With HSE, we obtain for W on Al's site in wurtzite AlN (P63mc) (charge -1, spin 2, about Cs symmetry, nucleus: Al with 4 N at 1.83 to 1.90 Å, 3.32 Å from the atom with the most spin, mean of 2 alike) (remark: sensitive to the k-mesh) a quadrupole coupling constant C<sub>Q</sub>(²⁷Al) of -3.67 MHz, an EFG asymmetry parameter η of 0.58, an integrated spin magnetization in the atom's Voronoi volume of 0.024 electrons, a s-projected spin magnetization within the atom's PAW sphere of 0.004 electrons, a p-orbital spin population in the atom's PAW sphere of 0.005 electrons and a d-projected spin magnetization within the atom's PAW sphere of 0.005 electrons.
Calculations on Ga on Al's site next to Ga on Al's site in α-Al2O3 (R-3c) (charge +1, spin 1/2, about C1 symmetry, nucleus: Al with 6 O at 1.85 to 1.97 Å, 3.31 Å from the atom with the most spin) with DD-PBE0 on HSE06 geometries (remark: the sign means little, as η is near 1) yield a quadrupole coupling constant C<sub>Q</sub>(²⁷Al) of 1.91 MHz.